DFT-PBE run on Mg4S2SeTe in P3m1, (0001)-plane biaxial strain: -1.5% finished: lattice parameter a = 4.152 Å, c-axis lattice parameter = 13.97 Å, ρ = 2.928 g cm⁻³, average nearest-neighbour interatomic distance = 2.518 Å, shortest Te nearest-neighbour distance = 2.706 Å, first-shell Te bond distance (max.) = 2.801 Å